First-principles data

compound, symmetry, theory, formation energy from the elements [eV/atom]
Rb3CoH6, #225, DFT (r2SCAN), -0.27
Co3AuIn5Sn3, Cm, DFT (r2SCAN), 0.00